First-principles data

With DFT (r2SCAN), we obtain for the (01-1) Ca1 La1 Li1 O6 W1 surface (space group P-1) an ionization potential of 5.3 eV.

Calculations on the (001) Ca1 Co2 La2 O8 Th1 surface (space group P4/mmm) with DFT (r2SCAN) yield an ionization potential of 3.8 eV.

With DFT (r2SCAN), we obtain for the (100) B5 Ge1 Si1 surface (space group C2) an ionization potential of 4.7 eV.

With r²SCAN+rVV10, we obtain for the (001) surface of NaBeAlTe3 (space group C2/c) an ionization potential of 5.5 eV.

With DFT (r2SCAN), we obtain for the (110) tetragonal perovskite PbVO3 surface an ionization potential of 4.3 eV.

With r²SCAN+rVV10, we obtain for the (110) surface of SrSiAs2 (space group I-42d) an ionization potential of 4.1 eV.

Calculations on the (100) surface of InAlO3 (space group C2/m) with DFT (r2SCAN) yield an ionization potential of 6.9 eV.

Calculations on the (001) K3 O1 Sb1 surface (space group P-1) with r²SCAN+rVV10 yield an ionization potential of 2.2 eV.

With DFT (r2SCAN), we obtain for a (100) slab of kyawthuite (bismuth antimonate) an ionization potential of 5.6 eV.

With DFT (r2SCAN), we obtain for a (100) slab of thorite (thorium orthosilicate) an ionization potential of 7.1 eV.

Calculations on the (10-1) H10 Mg1 Rb2 Si2 Zn2 surface (space group P-1) with DFT (r2SCAN) yield an ionization potential of 4.2 eV.

Calculations on the (021) copper chromate surface (space group Pnma) with r²SCAN+U+rVV10 yield an ionization potential of 8.0 eV.